Relaxed structures from a DFT study of Sn substituting for Co at the coincidence interface of Si-terminated CoSi2(111) with two sheets of graphene

They can include metastable forms and reference structures, such as a clean host or a free molecule. Learned potentials proposed many of the starting structures, and made any amorphous part.

A periodic cell (Co31Si64Sn), relaxed in r2SCAN+rVV10:
96
Lattice="10.6141 0 0 0 10.6141 0 0 0 10.6141" pbc="T T T"
Si 1.294 1.332 1.326
Si 9.322 1.333 1.328
Si 1.314 3.996 1.333
Si 3.978 4.017 1.325
Si 6.636 4.017 1.33
Si 9.301 3.994 1.328
Si 1.317 6.622 1.328
Si 3.978 6.602 1.331
Si 6.639 6.602 1.324
Si 9.3 6.624 1.332
Si 1.293 9.287 1.329
Si 9.323 9.286 1.326
Si 3.804 1.507 1.503
Si 6.812 1.505 1.5
Si 3.806 9.112 1.499
Si 6.811 9.113 1.502
Co 2.636 0.002 2.668
Co 7.98 0.003 2.669
Co 0 2.663 2.657
Co 5.307 2.675 2.668
Co 2.648 5.309 2.657
Co 7.967 5.31 2.656
Co 5.309 7.945 2.669
Co 0.001 7.956 2.656
Si 1.315 1.338 3.991
Si 3.979 1.331 4.01
Si 6.635 1.334 4.013
Si 9.302 1.334 3.988
Si 1.326 3.984 3.979
Si 3.974 3.997 3.992
Si 6.642 3.994 3.987
Si 9.289 3.987 3.982
Si 1.324 6.635 3.983
Si 3.977 6.623 3.988
Si 6.64 6.624 3.992
Si 9.293 6.631 3.978
Si 1.317 9.28 3.988
Si 3.976 9.287 4.013
Si 6.64 9.285 4.01
Si 9.299 9.285 3.991
Co 0.001 0.002 5.304
Co 5.308 0.002 5.304
Co 2.648 2.662 5.305
Co 7.968 2.662 5.304
Co 0.001 5.309 5.304
Co 5.308 5.309 5.304
Co 2.649 7.956 5.304
Co 7.969 7.955 5.304
Si 1.317 1.333 6.617
Si 3.976 1.333 6.599
Si 6.64 1.331 6.595
Si 9.299 1.338 6.621
Si 1.324 3.987 6.631
Si 3.977 3.994 6.617
Si 6.64 3.996 6.621
Si 9.293 3.984 6.626
Si 1.327 6.631 6.626
Si 3.974 6.624 6.621
Si 6.643 6.622 6.616
Si 9.29 6.634 6.63
Si 1.315 9.284 6.621
Si 3.981 9.284 6.596
Si 6.637 9.287 6.598
Si 9.302 9.28 6.617
Co 2.637 0.001 7.941
Co 7.981 0.002 7.94
Co 5.308 2.673 7.94
Co 5.31 7.943 7.941
Co 0.001 2.662 7.952
Co 2.649 5.308 7.952
Co 7.969 5.309 7.952
Co 0.002 7.955 7.952
Si 3.806 1.505 9.107
Si 6.81 1.505 9.109
Si 3.805 9.113 9.109
Si 6.812 9.111 9.105
Si 1.293 1.333 9.283
Si 9.323 1.331 9.28
Si 1.317 3.994 9.276
Si 3.977 4.017 9.285
Si 6.639 4.016 9.278
Si 9.299 3.996 9.281
Si 1.315 6.623 9.281
Si 3.98 6.601 9.279
Si 6.639 6.602 9.284
Si 9.302 6.622 9.276
Si 1.295 9.285 9.281
Si 9.322 9.286 9.282
Co 0.001 0.002 10.611
Sn 5.308 0.002 10.611
Co 2.635 2.674 10.612
Co 7.978 2.674 10.611
Co 0.001 5.309 10.611
Co 5.308 5.309 10.611
Co 2.638 7.944 10.612
Co 7.981 7.945 10.611

A periodic cell (C84Co35Si72Sn), relaxed in r2SCAN+rVV10 with the first 69 atoms held:
192
Lattice="5.6295 9.7506 0 -11.259 0 0 0 0 20.6422" pbc="T T T"
C -9.938 0.454 15.361
C -2.432 0.453 15.366
C -4.844 0.918 15.366
C -1.091 0.918 15.361
C -7.257 1.382 15.364
C -3.504 1.382 15.369
C -9.669 1.847 15.358
C -5.916 1.847 15.364
C -8.33 2.31 15.364
C -0.823 2.311 15.358
C -3.235 2.775 15.366
C 0.517 2.775 15.361
C -5.648 3.239 15.358
C -1.894 3.239 15.364
C -8.061 3.704 15.366
C -4.308 3.704 15.361
C -6.72 4.168 15.361
C 0.786 4.169 15.366
C -1.627 4.632 15.364
C 2.126 4.632 15.369
C -4.04 5.097 15.358
C -0.287 5.098 15.364
C -6.452 5.561 15.358
C -2.7 5.56 15.364
C -5.112 6.025 15.361
C 2.394 6.025 15.366
C -0.019 6.489 15.358
C 3.735 6.489 15.364
C -2.432 6.954 15.366
C 1.321 6.954 15.361
C -4.844 7.419 15.366
C -1.091 7.419 15.361
C -3.504 7.883 15.369
C 4.002 7.883 15.364
C -5.916 8.348 15.364
C 1.59 8.347 15.358
C -0.823 8.812 15.358
C 2.929 8.811 15.364
C -3.236 9.276 15.366
C 0.517 9.275 15.361
C -1.895 9.74 15.364
C 5.611 9.74 15.358
Si -9.134 0.296 18.769
Si -5.378 0.299 18.769
Si -1.629 0.3 18.769
Si -3.504 3.547 18.769
Si 0.252 3.55 18.769
Si -7.258 3.551 18.769
Si -5.378 6.8 18.769
Si -1.629 6.801 18.769
Si 2.125 6.797 18.769
Co -9.133 2.464 19.424
Co -5.382 2.466 19.424
Co -1.626 2.467 19.424
Co -7.255 5.717 19.424
Co -3.503 5.714 19.424
Co 0.248 5.716 19.424
Co -5.382 8.966 19.424
Co -1.626 8.968 19.424
Co 2.126 8.964 19.424
Si -7.257 1.382 20.189
Si -3.504 1.382 20.186
Si 0.249 1.382 20.189
Si -5.38 4.632 20.189
Si -1.627 4.632 20.189
Si 2.126 4.632 20.186
Si -3.504 7.883 20.186
Si 0.249 7.883 20.189
Si 4.002 7.883 20.189
Si -9.135 2.459 1.067
Si -5.379 2.463 1.071
Si -1.622 2.459 1.067
Si -7.252 5.72 1.066
Si -3.505 5.719 1.067
Si 0.25 5.714 1.063
Si -5.379 8.964 1.06
Si -1.632 8.964 1.067
Si 2.133 8.963 1.067
Co -3.494 1.376 1.849
Co 0.251 1.375 1.838
Co -1.625 4.63 1.833
Co 2.128 4.631 1.83
Co -3.507 7.884 1.835
Co 0.251 7.881 1.832
Co 4.009 7.883 1.837
Co -7.263 1.376 1.852
Co -5.378 4.639 1.851
Si -9.136 0.294 2.618
Si -5.378 0.296 2.572
Si -1.62 0.294 2.617
Si -7.255 3.548 2.572
Si -3.5 3.547 2.574
Si 0.253 3.545 2.567
Si -5.378 6.803 2.618
Si -1.628 6.799 2.567
Si 2.131 6.799 2.567
Si 0.249 1.365 4.119
Si -1.628 4.622 4.125
Si 2.125 4.622 4.124
Si -3.509 7.875 4.117
Si 0.249 7.871 4.125
Si 4.008 7.875 4.117
Si -7.276 1.36 4.154
Si -3.484 1.361 4.151
Si -5.38 4.644 4.153
Co -9.161 0.272 4.938
Co -5.38 0.283 4.867
Co -1.6 0.271 4.936
Co -7.261 3.541 4.868
Co -3.5 3.54 4.869
Co 0.248 3.526 4.862
Co -5.38 6.82 4.937
Co -1.637 6.793 4.862
Co 2.135 6.793 4.863
Si -5.381 2.453 5.635
Si 0.249 5.704 5.605
Si -9.129 2.466 5.652
Si -1.632 2.464 5.654
Si -7.264 5.695 5.654
Si -3.497 5.694 5.654
Si -5.38 8.954 5.69
Si -1.615 8.952 5.652
Si 2.113 8.952 5.654
Si 0.252 3.562 7.119
Si -1.601 6.772 7.119
Si 2.108 6.773 7.121
Si -9.061 0.326 7.181
Si -5.376 0.282 7.167
Si -1.693 0.325 7.179
Si -7.256 3.539 7.167
Si -3.496 3.537 7.168
Si -5.378 6.706 7.18
Co -5.377 2.452 7.922
Co 0.252 5.702 7.895
Co -1.631 2.45 7.958
Co -9.121 2.453 7.955
Co -7.249 5.696 7.96
Co -3.506 5.693 7.957
Co -1.618 8.96 7.955
Co 2.127 8.96 7.958
Si -7.211 1.395 8.585
Si -3.544 1.396 8.58
Si -5.377 4.568 8.58
Si -1.609 4.628 8.57
Si 2.113 4.629 8.563
Si 0.253 7.852 8.562
Si 0.257 1.771 8.827
Si -3.146 7.665 8.825
Si 3.654 7.667 8.838
Sn -5.374 8.949 8.936
C -6.344 0.415 12.035
C -5.004 0.88 12.03
C -7.416 1.344 12.036
C -4.736 2.272 12.027
C -7.148 2.738 12.03
C -3.396 2.737 12.032
C -5.808 3.2 12.029
C -8.22 3.666 12.038
C -0.714 3.665 12.048
C -3.128 4.13 12.031
C 0.626 4.13 12.045
C -5.54 4.594 12.044
C -1.787 4.594 12.032
C -7.952 5.059 12.045
C -4.199 5.058 12.048
C 0.893 5.523 12.038
C -1.518 5.987 12.039
C 2.234 5.986 12.045
C -0.178 6.451 12.041
C 0.09 7.844 12.043
C 1.43 8.309 12.05
C 1.698 9.701 12.045
C -2.592 0.416 12.067
C -8.757 0.88 12.071
C 0.089 1.345 12.104
C -9.828 1.809 12.081
C -2.323 1.809 12.059
C -0.984 2.273 12.076
C 1.699 3.202 12.053
C -6.613 5.522 12.059
C -3.931 6.45 12.074
C -6.344 6.914 12.088
C -2.591 6.915 12.062
C -5.004 7.378 12.103
C 2.501 7.38 12.057
C 3.842 7.844 12.085
C -2.322 8.31 12.071
C -4.735 8.773 12.122
C -0.983 8.774 12.051
C -3.394 9.238 12.094
C 4.11 9.238 12.101
C 5.45 9.703 12.126

A periodic cell (C84Co35Si72Sn), relaxed in r2SCAN+rVV10 with the first 69 atoms held:
192
Lattice="5.6295 9.7506 0 -11.259 0 0 0 0 20.6422" pbc="T T T"
C -9.938 0.454 15.361
C -2.432 0.453 15.366
C -4.844 0.918 15.366
C -1.091 0.918 15.361
C -7.257 1.382 15.364
C -3.504 1.382 15.369
C -9.669 1.847 15.358
C -5.916 1.847 15.364
C -8.33 2.31 15.364
C -0.823 2.311 15.358
C -3.235 2.775 15.366
C 0.517 2.775 15.361
C -5.648 3.239 15.358
C -1.894 3.239 15.364
C -8.061 3.704 15.366
C -4.308 3.704 15.361
C -6.72 4.168 15.361
C 0.786 4.169 15.366
C -1.627 4.632 15.364
C 2.126 4.632 15.369
C -4.04 5.097 15.358
C -0.287 5.098 15.364
C -6.452 5.561 15.358
C -2.7 5.56 15.364
C -5.112 6.025 15.361
C 2.394 6.025 15.366
C -0.019 6.489 15.358
C 3.735 6.489 15.364
C -2.432 6.954 15.366
C 1.321 6.954 15.361
C -4.844 7.419 15.366
C -1.091 7.419 15.361
C -3.504 7.883 15.369
C 4.002 7.883 15.364
C -5.916 8.348 15.364
C 1.59 8.347 15.358
C -0.823 8.812 15.358
C 2.929 8.811 15.364
C -3.236 9.276 15.366
C 0.517 9.275 15.361
C -1.895 9.74 15.364
C 5.611 9.74 15.358
Si -9.134 0.296 18.769
Si -5.378 0.299 18.769
Si -1.629 0.3 18.769
Si -3.504 3.547 18.769
Si 0.252 3.55 18.769
Si -7.258 3.551 18.769
Si -5.378 6.8 18.769
Si -1.629 6.801 18.769
Si 2.125 6.797 18.769
Co -9.133 2.464 19.424
Co -5.382 2.466 19.424
Co -1.626 2.467 19.424
Co -7.255 5.717 19.424
Co -3.503 5.714 19.424
Co 0.248 5.716 19.424
Co -5.382 8.966 19.424
Co -1.626 8.968 19.424
Co 2.126 8.964 19.424
Si -7.257 1.382 20.189
Si -3.504 1.382 20.186
Si 0.249 1.382 20.189
Si -5.38 4.632 20.189
Si -1.627 4.632 20.189
Si 2.126 4.632 20.186
Si -3.504 7.883 20.186
Si 0.249 7.883 20.189
Si 4.002 7.883 20.189
Si -9.132 2.456 1.068
Si -5.387 2.459 1.072
Si -1.624 2.463 1.069
Si -7.255 5.712 1.063
Si -3.502 5.715 1.068
Si 0.249 5.714 1.062
Si -5.373 8.967 1.063
Si -1.633 8.968 1.068
Si 2.124 8.965 1.063
Co -3.502 1.375 1.842
Co 0.253 1.38 1.843
Co -5.383 4.632 1.843
Co -1.623 4.631 1.841
Co 2.129 4.622 1.825
Co -3.502 7.88 1.841
Co 0.243 7.886 1.827
Co 4.01 7.884 1.816
Co -7.263 1.375 1.865
Si 2.13 6.799 2.537
Si -9.137 0.291 2.615
Si -5.38 0.294 2.601
Si -1.624 0.293 2.589
Si -7.258 3.545 2.6
Si -3.504 3.544 2.567
Si 0.255 3.545 2.586
Si -5.381 6.799 2.589
Si -1.626 6.8 2.587
Si -3.507 1.362 4.136
Si 0.244 1.378 4.13
Si -5.393 4.625 4.137
Si -1.625 4.624 4.132
Si 2.123 4.61 4.111
Si -3.501 7.863 4.128
Si 0.236 7.877 4.112
Si 4.003 7.874 4.086
Si -7.274 1.362 4.171
Co 2.123 6.788 4.8
Co -9.168 0.266 4.932
Co -5.38 0.275 4.914
Co -1.621 0.275 4.895
Co -7.269 3.546 4.913
Co -3.512 3.535 4.861
Co 0.255 3.543 4.898
Co -5.39 6.8 4.895
Co -1.621 6.791 4.9
Si -5.382 2.454 5.646
Si -1.638 2.474 5.623
Si -3.492 5.687 5.624
Si -9.132 2.455 5.676
Si -7.262 5.701 5.652
Si 0.247 5.704 5.65
Si -5.407 8.939 5.671
Si -1.624 8.955 5.678
Si 2.12 8.954 5.651
Si 2.128 6.79 6.949
Si -1.693 0.346 7.127
Si -5.363 6.7 7.128
Si -9.157 0.267 7.185
Si -5.356 0.263 7.206
Si -3.502 3.537 7.163
Si -7.265 3.566 7.205
Si 0.246 3.568 7.18
Si -1.6 6.767 7.183
Co -5.386 2.449 7.932
Co -1.628 2.455 7.916
Co -3.503 5.7 7.917
Co -9.152 2.38 7.991
Co 0.329 5.746 7.993
Co -7.294 5.791 8.02
Co 2.187 8.877 8.018
Co -1.693 8.969 7.996
Si -7.221 1.389 8.585
Si -3.521 1.388 8.578
Si 0.196 1.455 8.617
Si 2.131 4.494 8.615
Si -5.375 4.596 8.577
Si -1.623 4.622 8.568
Si -3.457 7.782 8.615
Si 0.152 7.931 8.622
Sn 4.795 8.328 8.961
Si 2.209 6.828 9.26
C -7.297 1.387 12.04
C -4.617 2.316 12.045
C -7.028 2.781 12.05
C -3.277 2.78 12.043
C -3.009 4.173 12.037
C -1.668 4.637 12.042
C -6.225 0.458 12.053
C -2.472 0.461 12.095
C -8.638 0.923 12.054
C -4.885 0.924 12.059
C 0.209 1.388 12.082
C -9.709 1.852 12.067
C -2.204 1.852 12.064
C -0.864 2.316 12.067
C -5.689 3.244 12.051
C 1.818 3.243 12.071
C -8.101 3.708 12.073
C -0.596 3.708 12.055
C 0.744 4.171 12.076
C -5.42 4.637 12.066
C -7.832 5.1 12.109
C -4.08 5.102 12.054
C -6.493 5.565 12.101
C 1.01 5.564 12.108
C -1.399 6.031 12.057
C 2.353 6.027 12.131
C -3.811 6.494 12.066
C -0.06 6.494 12.093
C -6.224 6.958 12.12
C -2.472 6.959 12.058
C -4.884 7.423 12.097
C 2.621 7.426 12.142
C 0.208 7.889 12.101
C 3.963 7.889 12.143
C -2.204 8.353 12.063
C 1.547 8.355 12.128
C -4.616 8.817 12.095
C -0.864 8.817 12.071
C -3.276 9.281 12.066
C 4.231 9.283 12.125
C 1.817 9.746 12.094
C 5.572 9.746 12.11

A periodic cell (C84Co36Si72), relaxed in r2SCAN+rVV10 with the first 69 atoms held:
192
Lattice="5.6295 9.7506 0 -11.259 0 0 0 0 20.6422" pbc="T T T"
C -9.938 0.454 15.361
C -2.432 0.453 15.366
C -4.844 0.918 15.366
C -1.091 0.918 15.361
C -7.257 1.382 15.364
C -3.504 1.382 15.369
C -9.669 1.847 15.358
C -5.916 1.847 15.364
C -8.33 2.31 15.364
C -0.823 2.311 15.358
C -3.235 2.775 15.366
C 0.517 2.775 15.361
C -5.648 3.239 15.358
C -1.894 3.239 15.364
C -8.061 3.704 15.366
C -4.308 3.704 15.361
C -6.72 4.168 15.361
C 0.786 4.169 15.366
C -1.627 4.632 15.364
C 2.126 4.632 15.369
C -4.04 5.097 15.358
C -0.287 5.098 15.364
C -6.452 5.561 15.358
C -2.7 5.56 15.364
C -5.112 6.025 15.361
C 2.394 6.025 15.366
C -0.019 6.489 15.358
C 3.735 6.489 15.364
C -2.432 6.954 15.366
C 1.321 6.954 15.361
C -4.844 7.419 15.366
C -1.091 7.419 15.361
C -3.504 7.883 15.369
C 4.002 7.883 15.364
C -5.916 8.348 15.364
C 1.59 8.347 15.358
C -0.823 8.812 15.358
C 2.929 8.811 15.364
C -3.236 9.276 15.366
C 0.517 9.275 15.361
C -1.895 9.74 15.364
C 5.611 9.74 15.358
Si -9.134 0.296 18.769
Si -5.378 0.299 18.769
Si -1.629 0.3 18.769
Si -3.504 3.547 18.769
Si 0.252 3.55 18.769
Si -7.258 3.551 18.769
Si -5.378 6.8 18.769
Si -1.629 6.801 18.769
Si 2.125 6.797 18.769
Co -9.133 2.464 19.424
Co -5.382 2.466 19.424
Co -1.626 2.467 19.424
Co -7.255 5.717 19.424
Co -3.503 5.714 19.424
Co 0.248 5.716 19.424
Co -5.382 8.966 19.424
Co -1.626 8.968 19.424
Co 2.126 8.964 19.424
Si -7.257 1.382 20.189
Si -3.504 1.382 20.186
Si 0.249 1.382 20.189
Si -5.38 4.632 20.189
Si -1.627 4.632 20.189
Si 2.126 4.632 20.186
Si -3.504 7.883 20.186
Si 0.249 7.883 20.189
Si 4.002 7.883 20.189
Si -9.135 2.463 1.068
Si -5.382 2.464 1.068
Si -1.628 2.464 1.068
Si -7.258 5.714 1.068
Si -3.505 5.714 1.068
Si 0.248 5.714 1.068
Si -5.382 8.964 1.068
Si -1.628 8.964 1.068
Si 2.125 8.964 1.068
Co -7.257 1.381 1.845
Co -3.504 1.381 1.843
Co 0.249 1.381 1.845
Co -5.381 4.631 1.845
Co -1.628 4.631 1.845
Co 2.125 4.631 1.843
Co -3.504 7.881 1.843
Co 0.249 7.881 1.845
Co 4.002 7.881 1.845
Si -9.134 0.297 2.577
Si -5.381 0.298 2.577
Si -1.628 0.298 2.577
Si -7.258 3.548 2.577
Si -3.504 3.547 2.577
Si 0.249 3.548 2.577
Si -5.381 6.798 2.577
Si -1.628 6.798 2.577
Si 2.125 6.797 2.577
Si -7.27 1.369 4.146
Si -3.517 1.369 4.145
Si 0.236 1.369 4.146
Si -5.394 4.619 4.146
Si -1.641 4.619 4.146
Si 2.112 4.619 4.145
Si -3.517 7.869 4.145
Si 0.236 7.869 4.146
Si 3.989 7.869 4.146
Co -9.147 0.285 4.879
Co -5.394 0.285 4.879
Co -1.641 0.286 4.879
Co -7.27 3.536 4.879
Co -3.517 3.535 4.879
Co 0.236 3.535 4.879
Co -5.394 6.786 4.879
Co -1.641 6.786 4.879
Co 2.112 6.786 4.879
Si -9.146 2.453 5.652
Si -5.393 2.452 5.653
Si -1.64 2.453 5.652
Si -7.27 5.703 5.652
Si -3.516 5.703 5.652
Si 0.236 5.703 5.653
Si -5.393 8.953 5.653
Si -1.64 8.953 5.652
Si 2.113 8.953 5.652
Si -9.147 0.284 7.181
Si -5.394 0.284 7.181
Si -1.64 0.284 7.181
Si -7.27 3.535 7.181
Si -3.518 3.535 7.181
Si 0.235 3.534 7.181
Si -5.394 6.784 7.181
Si -1.64 6.785 7.181
Si 2.112 6.785 7.181
Co -5.394 2.45 7.936
Co -1.642 2.45 7.936
Co -9.147 2.45 7.936
Co -7.271 5.7 7.936
Co -3.518 5.701 7.936
Co 0.235 5.7 7.936
Co -1.642 8.95 7.936
Co -5.394 8.95 7.936
Co 2.112 8.951 7.935
Si -7.272 1.367 8.584
Si -3.518 1.367 8.585
Si 0.235 1.367 8.592
Si -5.394 4.617 8.592
Si -1.642 4.617 8.584
Si 2.111 4.617 8.585
Si -3.518 7.867 8.585
Si 0.235 7.867 8.592
Si 3.988 7.867 8.584
C -7.493 0.022 12.003
C -3.74 0.022 12.005
C -9.905 0.486 11.999
C -6.152 0.487 12
C -8.565 0.95 12.001
C -1.06 0.951 12
C -3.472 1.415 12.007
C 0.281 1.415 11.995
C -5.885 1.88 12.002
C -2.131 1.879 12.005
C -8.298 2.344 12.002
C -4.545 2.344 12.005
C -6.957 2.808 12.001
C 0.55 2.809 11.999
C -1.863 3.272 12.003
C 1.889 3.272 12.005
C -4.276 3.736 11.999
C -0.523 3.737 12
C -6.69 4.201 12
C -2.936 4.2 12.001
C -5.348 4.665 11.995
C 2.158 4.665 12.007
C -7.761 5.13 12.005
C -0.255 5.13 12.002
C -2.668 5.594 12.002
C 1.085 5.594 12.005
C -5.08 6.059 11.999
C -1.328 6.058 12.001
C -3.74 6.522 12.005
C 3.766 6.522 12.003
C -6.152 6.987 12
C 1.354 6.986 11.999
C -1.06 7.451 12
C 2.694 7.451 12.001
C -3.472 7.915 12.007
C 0.281 7.915 11.995
C -5.885 8.38 12.002
C -2.131 8.38 12.005
C -4.545 8.844 12.005
C 2.961 8.844 12.002
C 0.55 9.309 11.999
C 4.302 9.308 12.001

A periodic cell (C84Co35Si72Sn), relaxed in r2SCAN+rVV10 with the first 69 atoms held:
192
Lattice="5.6295 9.7506 0 -11.259 0 0 0 0 20.6422" pbc="T T T"
C -9.938 0.454 15.361
C -2.432 0.453 15.366
C -4.844 0.918 15.366
C -1.091 0.918 15.361
C -7.257 1.382 15.364
C -3.504 1.382 15.369
C -9.669 1.847 15.358
C -5.916 1.847 15.364
C -8.33 2.31 15.364
C -0.823 2.311 15.358
C -3.235 2.775 15.366
C 0.517 2.775 15.361
C -5.648 3.239 15.358
C -1.894 3.239 15.364
C -8.061 3.704 15.366
C -4.308 3.704 15.361
C -6.72 4.168 15.361
C 0.786 4.169 15.366
C -1.627 4.632 15.364
C 2.126 4.632 15.369
C -4.04 5.097 15.358
C -0.287 5.098 15.364
C -6.452 5.561 15.358
C -2.7 5.56 15.364
C -5.112 6.025 15.361
C 2.394 6.025 15.366
C -0.019 6.489 15.358
C 3.735 6.489 15.364
C -2.432 6.954 15.366
C 1.321 6.954 15.361
C -4.844 7.419 15.366
C -1.091 7.419 15.361
C -3.504 7.883 15.369
C 4.002 7.883 15.364
C -5.916 8.348 15.364
C 1.59 8.347 15.358
C -0.823 8.812 15.358
C 2.929 8.811 15.364
C -3.236 9.276 15.366
C 0.517 9.275 15.361
C -1.895 9.74 15.364
C 5.611 9.74 15.358
Si -9.134 0.296 18.769
Si -5.378 0.299 18.769
Si -1.629 0.3 18.769
Si -3.504 3.547 18.769
Si 0.252 3.55 18.769
Si -7.258 3.551 18.769
Si -5.378 6.8 18.769
Si -1.629 6.801 18.769
Si 2.125 6.797 18.769
Co -9.133 2.464 19.424
Co -5.382 2.466 19.424
Co -1.626 2.467 19.424
Co -7.255 5.717 19.424
Co -3.503 5.714 19.424
Co 0.248 5.716 19.424
Co -5.382 8.966 19.424
Co -1.626 8.968 19.424
Co 2.126 8.964 19.424
Si -7.257 1.382 20.189
Si -3.504 1.382 20.186
Si 0.249 1.382 20.189
Si -5.38 4.632 20.189
Si -1.627 4.632 20.189
Si 2.126 4.632 20.186
Si -3.504 7.883 20.186
Si 0.249 7.883 20.189
Si 4.002 7.883 20.189
Si -9.132 2.466 1.062
Si -5.382 2.473 1.072
Si -1.63 2.466 1.063
Si -7.251 5.72 1.067
Si -3.511 5.719 1.068
Si 0.248 5.717 1.062
Si -5.382 8.958 1.063
Si -1.63 8.965 1.068
Si 2.126 8.964 1.068
Co -7.263 1.384 1.843
Co -3.5 1.385 1.841
Co 0.249 1.375 1.816
Co -1.636 4.635 1.827
Co 2.133 4.636 1.825
Co -3.505 7.882 1.841
Co 0.247 7.88 1.84
Co 4.001 7.882 1.843
Co -5.381 4.641 1.864
Si 0.25 3.546 2.538
Si -9.139 0.299 2.59
Si -5.381 0.302 2.565
Si -1.625 0.3 2.59
Si -7.259 3.552 2.601
Si -3.504 3.551 2.601
Si -5.382 6.806 2.615
Si -1.632 6.798 2.586
Si 2.127 6.798 2.586
Si -7.273 1.385 4.136
Si -3.502 1.386 4.135
Si 0.242 1.374 4.087
Si -1.643 4.634 4.113
Si 2.127 4.633 4.11
Si -3.502 7.878 4.128
Si 0.241 7.873 4.132
Si 3.986 7.878 4.129
Si -5.387 4.645 4.17
Co 0.242 3.544 4.8
Co -9.155 0.294 4.895
Co -5.387 0.302 4.859
Co -1.62 0.293 4.895
Co -7.277 3.549 4.914
Co -3.499 3.55 4.915
Co -5.388 6.834 4.933
Co -1.635 6.784 4.898
Co 2.117 6.784 4.898
Si -5.388 2.461 5.644
Si -1.612 8.957 5.621
Si 2.096 8.957 5.622
Si -9.139 2.464 5.652
Si -1.636 2.464 5.652
Si -7.265 5.707 5.676
Si -3.512 5.707 5.679
Si 0.241 5.709 5.65
Si -5.387 8.991 5.67
Si 0.243 3.536 6.95
Si -9.054 0.319 7.127
Si -1.722 0.32 7.127
Si -5.388 0.291 7.162
Si -7.297 3.532 7.205
Si -3.479 3.535 7.206
Si -5.391 6.824 7.184
Si -1.607 6.779 7.18
Si 2.088 6.779 7.18
Co -5.388 2.466 7.93
Co -1.631 8.958 7.915
Co 2.114 8.958 7.915
Co -9.24 2.443 8.022
Co -1.538 2.444 8.021
Co 0.24 5.617 7.994
Co -7.216 5.758 7.991
Co -3.565 5.762 7.995
Si -7.241 1.38 8.583
Si -3.536 1.381 8.578
Si -5.391 4.585 8.577
Si -1.747 4.686 8.628
Si 2.224 4.683 8.616
Si -3.413 7.883 8.616
Si 0.241 7.87 8.56
Si 3.893 7.878 8.621
Sn 0.241 0.449 8.96
Si 0.237 3.467 9.263
C -6.222 0.412 12.035
C -4.882 0.876 12.034
C -4.614 2.269 12.037
C -5.686 3.198 12.037
C -5.418 4.591 12.039
C -4.077 5.056 12.045
C -6.491 5.52 12.048
C 0.212 7.842 12.046
C 1.552 8.306 12.05
C -0.861 8.77 12.044
C 1.82 9.698 12.048
C -2.47 0.411 12.081
C -8.634 0.876 12.091
C -7.294 1.341 12.052
C -9.705 1.806 12.137
C -2.202 1.805 12.095
C -0.863 2.268 12.143
C -7.025 2.734 12.051
C -3.274 2.733 12.058
C 1.824 3.197 12.126
C -8.097 3.662 12.078
C -0.595 3.662 12.124
C -3.007 4.127 12.058
C 0.75 4.128 12.124
C -1.667 4.592 12.082
C -7.829 5.056 12.063
C 1.017 5.522 12.087
C -1.397 5.985 12.062
C 2.357 5.985 12.067
C -3.809 6.447 12.052
C -0.056 6.449 12.066
C -6.222 6.912 12.059
C -2.469 6.913 12.053
C -4.881 7.376 12.07
C 2.624 7.377 12.055
C 3.964 7.841 12.067
C -2.2 8.306 12.056
C -4.613 8.768 12.109
C -3.273 9.234 12.087
C 4.232 9.234 12.103
C 5.573 9.697 12.139
C 0.212 1.341 12.158
